DFT results

ordered Mg₀.₅Zn₀.₅Se (Pmn2₁) | SG4 | E − E(Pmc21 ordering) -0.176 meV atom⁻¹
Ca2Mg2SiGe (Cm) | PBEsol+D3(BJ) (remark: doubtful: it includes the strain energy of another functional's geometry) | E − E(Pmc21 ordering) 0.045 meV atom⁻¹